DFT results

Formula & System & Theory & Remark & Electron affinity χ [eV] \\
\hline
manganese iodide & 2D slab & HSE06 & not the ground state & 3.2 \\
RuNiBr6 & sheet & PBEsol & doubtful & 5.7 \\
GeInSbTe₄ & two-dimensional (2D) nanosheet, on the lattice of GeBiSbTe4 & PBEsol & doubtful & 4.9 \\
platinum disulfide & 2D slab & PBE & - & 4.6 \\
HfSnSeS$_3$ & 2D slab & PBE & - & 6.2 \\
tungsten disulfide & 2D slab, isotropic in-plane strain of +3% & HSE06@PBE & - & 4.1 \\
In4Se3S & sheet & r²SCAN & doubtful & 4.3 \\
ordered AlSe$_{0.5}$S$_{0.5}$ & 2D slab, fixed Ga$_2$SeS cell & PBE & - & 4.0 \\